Compound; Space group; Method; Result
RbTa(PO4)2; C2/m, #12; r2SCAN meta-GGA; "number of 2p electrons per oxygen atom in filled states 5.0; occupied O 2p band center relative to the valence band maximum -2.83 eV"
AgMnVCl6; P-31c; r²SCAN+U; "number of 3p electrons per chlorine atom in filled states 5.5; occupied Cl 3p band center relative to the valence band maximum -3.06 eV"